DFT results

Within r2SCAN+rVV10, Sr8Pd2N (C2/m) is found to have a formation energy of -0.39 eV atom⁻¹. Within r2SCAN+rVV10, C$_{20}$H$_{20}$AsF$_{6}$O$_{4}$S$_{8}$ (P-1, No. 2) is found to have an abs. cross section per particle volume (small sphere in water, 400–700 nm) of 4.5 μm²/μm³ and an abs. cross section per particle volume (small sphere in water, 700–1350 nm) of 3.0 μm²/μm³.